First-principles data

Within r2SCAN-D4//ωB97X-D3(BJ), the loss of one Si atom from Si(NC$_4$H$_8$) to give NC$_4$H$_8$ in the gas phase (ligand: pyrrolidino) (remark: not checked against measurements) is found to have a bond dissociation energy at 0 K of 3.73 eV. interstitial O in amorphous In-Ga-Zn oxide (In:Ga:Zn = 2:1:3) (at a site where it rests at charge 0 as a peroxide ion, with O bonded to Zn at 1.95 Å, Zn at 2.13 Å, In at 2.24 Å, and O bonded to Zn at 2.02 Å, Ga at 2.16 Å, Zn at 2.47 Å) was studied in HSE06 (relaxed in HSE06) (remark: a learned potential made the glass; not checked against measurements, and a related check on crystals missed; one site in one model; includes a lasting rearrangement of the glass; a lower form of another sort isn't counted), where its effective correlation energy U equals -1.25 eV. gaseous isoprene (name: 2-methyl-1,3-butadiene) was studied in ωB97M-V//ωB97X-D3(BJ), where its C 2p share of the orbital emptied by vertical ionization equals 96 % and its root-mean-square radius of the orbital emptied by vertical ionization equals 1.9 Å. the reaction of [Ni(H$_2$O)$_6$]²⁺ with C$_9$H$_6$NO⁻ in water to give [Ni(C$_9$H$_6$NO)(H$_2$O)$_4$]⁺ and 2 H$_2$O (ligand, in any protonation state: 8-hydroxyquinolinate) was studied in ωB97M-V/C-PCM//B3LYP-D4 with no outer waters (remark: the same calculation in ωB97M-V/SMD missed its lab check), where its log10 of the binding constant at 25 °C equals 23.7. the isolated neutral Ne–Ne diatomic system (lowest unrestricted SCF solution located) was studied in scalar-relativistic r2SCAN, where its expectation value of S² (0.35 Å apart) equals 6.00, its expectation value of S² (0.4 Å apart) equals 2.00, its expectation value of S² (0.45 Å apart) equals 0.00, its expectation value of S² (0.5 Å apart) equals 0.00, its expectation value of S² (0.6 Å apart) equals 0.00 and its expectation value of S² (0.7 Å apart) equals 0.00. Within one-shot HSE06 on r2SCAN+rVV10 orbitals and geometries, an unsupported 6-cation-layer Hf$_{0.5}$Zr$_{0.5}$O$_2$ (001) slab cleaved from the centrosymmetric orthorhombic Pbcn phase (5.0 x 5.7 x 5.2 Å reference cell for hkl, interleaved Hf and Zr planes, top and bottom surfaces each with 2 H$_2$O adsorbed per 28 Å² cell) (remark: the same calculation in r2SCAN+rVV10 missed its lab check) is found to have a surface energy (mean of both faces, relative to the crystal and free H2O at 0 K) of -0.14 J/m² and an energy change from the bare film (per H2O taken up, negative if favorable) of -1.514 eV. Ta(HCl)(NH)(ads) → Ta(NH)(ads) + HCl(ads) on ε-TaN(10$\bar{1}$1) (N termination) was studied in optB88-vdW//rev-vdW-DF2 (remark: the same calculation in rev-vdW-DF2 missed its lab check; a lower path, on which other bonds change too, may exist; a reactant or product has no intact minimum; further bonds break past the saddle), where its activation barrier from the adsorbed reactant equals 0.56 eV. a C vacancy near the interface of SiO2 on 4H-SiC(11-20) (0.8 Å into the 4H-SiC from interface 2, at a site bonded to 1 O + 3 Si) was studied in HSE06 hybrid DFT (remark: one site in one model), where its net spin moment (charge state -2) equals 0.00 μB and its shortest distance across the vacancy, O-Si (charge state -2) equals 1.79 Å.